DFT results

At the r²SCAN+rVV10 level, Sn_6 on H-terminated Si(100)-(2×1), one H per dimer atom (lowest-energy isomer identified, without surface reaction) (remark: this method missed its lab check) shows a binding energy per atom against free atoms (positive if bound) of 2.77 eV.